{"compound": "PhSH adsorbed on TiN(111), with a full layer of NH in the places of the next N", "system": "intact molecule, surface coverage 1.08 nm^-2", "method": "r2SCAN+rVV10", "remark": "an idealized termination", "net Bader charge on the adsorbate [e]": -0.01, "work function change on adsorption [eV]": 0.35}
{"compound": "Se-site Pt in free-standing 2H-WSe2 single layer", "method": "HSE06", "remark": "a hybrid suits the metal reservoir poorly; a lower bound, as the guest's own compounds aren't counted; not checked against measurements", "formation energy when neutral (W-rich, with Pt from fcc Pt) [eV]": 1.66, "formation energy when neutral (Se-rich, with Pt from fcc Pt) [eV]": 2.63}
{"compound": "Os/Os(0001), single adatom at an A-type step", "method": "RPBE", "remark": "the same calculation in r2SCAN+rVV10 missed its lab check on barriers", "hopping barrier on the upper terrace [eV]": 0.867, "hopping barrier along the step's foot [eV]": 1.666, "barrier for descending the step by exchange, from its upper edge [eV]": 1.000, "Ehrlich-Schwoebel barrier by exchange (descent saddle less terrace saddle) [eV]": -0.148}
{"compound": "gaseous GaH3", "system": "name: gallium trihydride", "method": "B2GP-PLYP-D3(BJ)//ωB97X-D3(BJ)", "remark": "not checked against measurements", "adiabatic ionization energy (the cation is in loosely held pieces) [eV]": 10.13, "vertical electron affinity [eV]": 0.11, "adiabatic electron affinity [eV]": 0.22, "anion vertical detachment energy [eV]": 0.77}
{"compound": "scission of surface-bound CCN into surface-bound CN and a carbon adatom on Rh(111)", "method": "harmonic transition-state theory on RPBE//rev-vdW-DF2", "log10 of the forward rate constant in s⁻¹ (200 °C)": -2.9, "log10 of the forward rate constant in s⁻¹ (300 °C)": -0.2, "log10 of the forward rate constant in s⁻¹ (400 °C)": 1.7, "log10 of the backward rate constant in s⁻¹ (300 °C, per site at unit coverages)": 2.6}
{"compound": "layered hexagonal (held flat) GaN with Mg on 33.3% of the cation sites and Nb on 16.7% of the cation sites", "system": "stress-free, one quasi-random Ga24Mg16Nb8N48 cell", "method": "r2SCAN", "remark": "not checked against measurements", "energy relative to the wurtzite phase [meV per formula unit]": 128.2}
{"compound": "amorphous InGaZnO4 of low density (5.53 g/cm³)", "system": "O atom (bonded to 2 In and 1 Ga; 2.75 Å from the defect) at interstitial H (charge +1; as a hydroxyl; nearest metals Zn at 2.4 Å, In at 2.6 Å, In at 2.7 Å, Ga at 2.9 Å and In at 3.4 Å)", "method": "r2SCAN", "remark": "such values missed their lab check; a learned potential made the glass; includes a lasting rearrangement of the glass", "quadrupole coupling C_Q of ¹⁷O [MHz]": 4.55, "field-gradient asymmetry η": 0.19}
{"compound": "the reaction Co(CO)3(NO)(g) + 2 SiH3N(CH3)2(g) → CoSi2(s) + 2 CH3NCH2(g) + 3 CO(g) + 4 H2(g) + NO(g)", "method": "ωB97M-V with measured sublimation enthalpies and rev-vdW-DF2's formation energy of the solid", "remark": "this method missed its lab check", "reaction enthalpy at 298 K [eV]": 1.64}
{"compound": "gas-phase reaction SiCpMe3 → SiMe3 + Cp", "method": "a collision-limit estimate on PBE0-D3(BJ)", "remark": "not checked against measurements", "log10 of an upper bound on the high-pressure rate constant in s⁻¹ (200 °C)": -14.1, "log10 of an upper bound on the high-pressure rate constant in s⁻¹ (300 °C)": -8.3, "log10 of an upper bound on the high-pressure rate constant in s⁻¹ (400 °C)": -4.1}
{"compound": "H interstitial in amorphous In2O3", "system": "180-atom supercell, sample 6, EF at the CBM, referenced to ½H2", "method": "HSE06 (relaxed in HSE06)", "remark": "a learned potential made the glass; not checked against measurements; includes a lasting rearrangement of the glass", "formation energy at the most stable site (charge -1, as a hydroxyl beside two trapped electrons) [eV]": 0.52}
{"compound": "amorphous mixed oxide of indium, gallium and zinc in the atomic proportions 3:1:1", "system": "In atom (bonded to 6 O; 2.87 Å from the defect) at interstitial H (charge +1; as a hydroxyl; nearest metals In at 2.6 Å, In at 2.6 Å, In at 2.8 Å, In at 2.9 Å and In at 3.1 Å)", "method": "r2SCAN", "remark": "not checked against measurements; a learned potential made the glass; without the cell's charged background, about 0.2 eV higher per unit of positive charge; with the core hole its sign may differ", "initial-state In 1s binding-energy shift (relative to its element's mean in the defect-free film) [eV]": -0.03, "initial-state In 1s binding-energy shift (relative to the same atom without the defect) [eV]": 0.09}
{"compound": "Pd2PbBi", "space_group": "Cmc21", "system": "r2SCAN structure, axes b < a < c", "method": "PBEsol", "ballistic conductance per area (across the (111) plane) [×10¹⁵ S/m²]": 0.395}
{"compound": "AlN", "system": "v_N, charge -2, spin 1/2, about Cs symmetry, nucleus: Al with 3 N at 1.95 to 1.96 Å, 2.69 Å from the atom with the most spin, mean of 2 alike", "method": "r2SCAN on HSE06 geometries", "net spin on the atom (in its Voronoi cell) [electrons]": 0.160}
{"compound": "hydrolytic Si–N scission mediated by aqueous H3PO4 in a Si(OH)3-N(SiH3)2 cluster representing silicon nitride", "system": "3 extra explicit H2O, [etchant] = 1 M, associative pathway", "method": "PBE0-D3(BJ)/SMD//B3LYP-D4", "remark": "this method missed its lab check; the change with temperature is unreliable; ωB97M-V's Si-N barriers are far below those from measured etch rates", "log10 of the Eyring rate per bond in s⁻¹ (80 °C, 1 mol/L of etchant)": -0.3, "log10 of the Eyring rate per bond in s⁻¹ (160 °C, 1 mol/L of etchant)": 0.1}
{"compound": "a-Si3N4 with an areal density of 4.3 per nm² for NH2 and 4.3 per nm² for NH", "system": "reaction N-H* + Ru(EtCp)2 → N-Ru(EtCp)* + EtCpH (Ru(EtCp)2 = bis(ethylcyclopentadienyl)ruthenium) at a full inhibitor layer of methanesulfonic acid (bound by MeSO3H + NH2* → CH3SO3* + NH3; 3.4 per nm²), lateral cell area: 1.16 nm²", "method": "ωB97M-V//r2SCAN+rVV10", "remark": "not checked against measurements; a higher saddle may lie on the way; its edge-sharing tetrahedra may be unusually reactive; one patch of a glass that a learned potential made; the slab has a lower form", "transition-state energy (relative to the separated reactants) [eV]": 3.77, "activation barrier (from the adsorbed state) [eV]": 4.66, "shift of the transition-state energy by the inhibitor (inhibited less uninhibited surface, each at its best site) [eV]": 1.78}
{"compound": "Ag at the Σ7 (321)[-111] symmetric tilt grain boundary in bcc Mo", "system": "substituting for Mo 1.8 Å from the boundary plane, one solute atom per 0.93 nm²", "method": "r2SCAN", "remark": "this method missed its lab check", "segregation energy from a substitutional site in bulk Mo (negative if bound) [eV]": -0.56}